When Y on Ti's site in tetragonal BaTiO3 [P4mm] is calculated with DD-RSH-CAM (remark: the perfect host is probably unstable at 0 K; this method missed its lab check on levels), the E_ZPL (electron capture, initial charge 0) is 3.33 eV, the E_rel (e⁻ capture at q = 0) is 0.99 eV, the average phonon energy ⟨ħω⟩ for electron trapping at a defect of charge 0 is 58 meV, the lower-bound Huang-Rhys factor for capture of an electron by the defect with charge 0 is 17.0, the classical energy barrier to non-radiative electron capture by the defect in charge state 0 is 1.38 eV and the emission maximum assuming radiative electron capture by a center of charge 0 is 2.34 eV. We ran hybrid DFT (HSE06) on Pd on Ge's site in diamond-cubic Ge [Fd-3m] (remark: an unsure finite-size correction; this method missed its lab check on levels) and found that its zero-phonon energy for hole capture at a centre of charge -1 is 0.47 eV, its reorganization energy for hole capture by the q = -1 defect is 0.16 eV, its mean phonon energy ħω for hole capture at q = -1 is 23 meV, its lower-bound Huang-Rhys factor for capture of a hole by the defect with charge -1 is 6.9, its classical activation energy for non-radiative capture of a hole by the defect with charge -1 is 0.15 eV and its luminescence band maximum for radiative capture of a hole by the defect with charge -1 is 0.31 eV.